Crystal, System, Theory, Remark, Result
surface reaction CH4(a) → CH3(a) + H(a) on Ir(211) at a pre-existing CH3 coverage of 8.2 nm⁻², slab area 1.09 × 10⁻¹⁴ cm² per cell, harmonic transition-state theory on r2SCAN+rVV10//rev-vdW-DF2, "the same calculation in rev-vdW-DF2 missed its lab check on clean surfaces' barriers; the barrier may be too high, as the path starts above the reactants' lowest state", "log10 of the forward rate coefficient in s⁻¹ at 200 °C -2.2; log10 of the forward rate coefficient in s⁻¹ at 300 °C -0.2; log10 of the forward rate coefficient in s⁻¹ at 400 °C 1.2; log10 k_b (s⁻¹ per site, unit coverages) at 300 °C 7.7; common logarithm of the reaction probability per surface collision from the gas phase at 300 °C, layer blocking not included -11.5"
cyclo[CCCHCH(O)CH]_ad → CHCCCHCHO_ad on the (100) surface of Rh, -, harmonic transition-state theory on rev-vdW-DF2, this method missed its lab check on barriers, log10 of the forward rate coefficient in s⁻¹ at 200 °C 2.4; log10 of the forward rate coefficient in s⁻¹ at 300 °C 4.4; log10 of the forward rate coefficient in s⁻¹ at 400 °C 5.9; log₁₀ of the backward rate constant k_b (s⁻¹) at 300 °C -2.8